rev-vdW-DF2 run on monoclinic Ge₄S₂SeTe (Pm), +2% biaxial (001) strain at constant perpendicular cell length finished: mean nearest-neighbour distance = 2.532 Å, minimum distance from Te to its nearest neighbors = 2.805 Å, maximum first-shell Te–neighbour separation r_max = 3.376 Å
DFT-PBE run on InAuO (Cmme) (remark: doubtful) finished: density of states N(E) averaged over approximately EF ± 0.2 eV = 0.065 states/eV per atom
HSE06@PBE run on monoclinic CsLuC₂O₆ (C2/c) finished: calculated VBM–CBM gap = 6.5 eV
GLLB-SC run on Al2Ga2PSb3 (Amm2), at 1.5 GPa finished: calculated VBM–CBM gap = 0.6 eV
PBE+D3(BJ) run on trigonal Mo₂Nb₂S₇Se (P3m1) finished: E_form = -1.0 eV per atom
RPBE run on monoclinic ordered Cd₀.₂₅Zn₀.₇₅Te (Cm), -2.25% biaxial (001) strain at constant perpendicular cell length finished: average electron effective mass = 0.08 mₑ
SCAN run on rhombohedral W₂Si₃C₅ (R3m), ε_[0001] = +2%, uniaxial finished: density of states N(E) averaged over approximately EF ± 0.2 eV = 0.265 states/eV per atom
HSE06@PBE run on MgZnO2 (P-4m2), +1.5% shear strain between [100] and [001] finished: calculated VBM–CBM gap = 3.6 eV; vs experiment: Mg0.5Zn0.5O (alloy): band gap = 4.5 eV (film, metastable solid solution)
DFT (r2SCAN) run on Mn4Ni3Pd (Im-3m) finished: density of states N(E) averaged over approximately EF ± 0.4 eV = 0.533 states/eV per atom, spin polarization ratio near the Fermi energy = 4.33 %, largest on-site spin moment = 3.777 Bohr magnetons
DFT-PBEsol run on orthorhombic Pb₂AsTaO₆ (Amm2) finished: maximum first-shell As–neighbour separation r_max = 1.794 Å
Stillinger-Weber (force field) run on rhombohedral ordered ZnS₀.₈Se₀.₂ (R3m), ε_[0001] = -1%, uniaxial finished: strain-induced change in total energy = 0.561 meV per atom, tension-positive uniaxial stress = -0.896 GPa
SevenNet-0 (machine-learned potential) run on Ga3AsSb2 (P3m1) finished: E_form = -0.2 eV per atom
DFT-PBE run on orthorhombic HfZrW₃Ti₃Si₈ (Pmm2), (001) plane strained biaxially by +1.2% finished: density of states N(E) averaged over approximately EF ± 0.4 eV = 0.543 states/eV per atom, avg. in-plane stress (+ = tension) = 3.076 GPa
DFT-PBEsol run on B2 CoFe finished: density of states N(E) averaged over approximately EF ± 0.2 eV = 0.691 states/eV per atom, average vF = 3.980 10⁵ m/s, spin polarization ratio near the Fermi energy = -56.60 %, largest on-site spin moment = 2.800 Bohr magnetons, total-energy difference E − E_Amm2 = -48.70 meV per atom; vs experiment: ordered moment = 2.8 μB (for Fe, ordered alloy, approximate, neutron diffraction and magnetization)
DFT-PBEsol run on wurtzite SiGe (P63mc), -1.2% uniaxial strain along [11-20] finished: strain-induced change in total energy = 1.544 meV per atom, tension-positive uniaxial stress = -1.895 GPa
GFN1-xTB (tight binding) run on Pb3ZnSe4 (R-3m) finished: bulk modulus K = 76 GPa
HSE06@PBE run on rhombohedral ordered Ge₁.₅Si₁.₅N₄ (R3), +4.5% shear, axes [0001] and [112̄0] finished: calculated direct band gap = 4.620 eV
DFT-PBEsol run on In3B2As5 (Cm), on the lattice of Ga3B2As5 finished: density of states N(E) averaged over approximately EF ± 0.2 eV = 0.287 states/eV per atom
hybrid DFT (HSE06) run on lead selenide, sheet, same cell size and shape as SnSe finished: EA = 2.8 eV
hybrid DFT (HSE06) run on zinc-blende BeSe (F-43m), -1.2% uniaxial strain along [111] finished: calculated VBM–CBM gap = 3.4 eV; vs experiment: unstrained BeSe (F-43m): band gap = 4.2 eV
DFT (r2SCAN) run on rhombohedral Li₈MnO₆ (R3̄) finished: largest on-site spin moment = 2.920 Bohr magnetons
PET-OMat-S (machine-learned potential) run on Ca3Ag3PSb2 (P-6) finished: C44 = 32.94 GPa, Poisson's ratio (Voigt–Reuss–Hill average) = 0.268, aggregate compressional wave velocity VP = 4.061 km s⁻¹, polycrystalline shear wave velocity = 2.287 km s⁻¹, ΘD (elastic) = 264.3 K
PBE+SOC run on cubic hafnium carbide (Fm3̄m), same cell size and shape as NbC finished: density of states N(E) averaged over approximately EF ± 0.2 eV = 0.120 states/eV per atom
PBE+D4 run on hexagonal Mg₇Li (P6̄m2), (0001) plane strained biaxially by -0.5% finished: density of states N(E) averaged over approximately EF ± 0.2 eV = 0.389 states/eV per atom, strain-induced change in total energy = 0.303 meV per atom, avg. in-plane stress (+ = tension) = -0.415 GPa
DFT (r2SCAN) run on rhombohedral K2Sn2O3 (R-3m) finished: minimum optical phonon frequency ω_min at the Γ point (imaginary modes negative) = -46.12 cm^-1
MACE-MPA-0+D3(BJ) (machine-learned potential) run on InGa3Se2S2 (P3m1), +1.5% uniaxial strain along [1-100] finished: minimum optical phonon frequency ω_min at the Γ point (imaginary modes negative) = 24.79 cm^-1
PW91 run on tetragonal NaCsSe (P4/nmm) finished: calculated direct band gap = 1.623 eV
MACE-MPA-0 (machine-learned potential) run on Ni3Pd (C2/m) finished: G_Hill = 81.29 GPa, polycrystalline Young's modulus (Hill) = 213.8 GPa, Poisson's ratio (Voigt–Reuss–Hill average) = 0.315, aggregate compressional wave velocity VP = 5.576 km s⁻¹, polycrystalline shear wave velocity = 2.899 km s⁻¹, ΘD (elastic) = 420.4 K
DFT-PBEsol run on orthorhombic NiAuSn₈ (C222) finished: calculated VBM–CBM gap = 0.0 eV
SevenNet-l3i5 (machine-learned potential) run on tetragonal MnFeCo₃Ni₃ (P4mm) finished: C44 = 125.9 GPa, Poisson's ratio (Voigt–Reuss–Hill average) = 0.245, aggregate compressional wave velocity VP = 5.195 km s⁻¹, polycrystalline shear wave velocity = 3.017 km s⁻¹, ΘD (elastic) = 449.1 K
HSE06@PBE run on cubic spinel zinc thioaluminate finished: calculated VBM–CBM gap = 3.4 eV; vs experiment: band gap = 3.42 eV (spinel)
DFT (LDA) run on tetragonal ordered Sn₀.₂₅Si₀.₇₅ (P4̄m2) finished: atomic volume = 23 Å³ per atom